DFT results

RbBe2PuF8 (R32) was studied in r²SCAN, where its energy above the hull (EAH) equals 78 meV atom⁻¹, its atomisation energy per atom equals 5.16 eV/atom, its crystal density equals 4.59 g cm⁻³ and its E_form (SOC) equals -3.579 eV/atom. RbKHgZnAs2 (P3m1) was studied in r2SCAN+rVV10, where its volume per atom equals 29 Å³ per atom.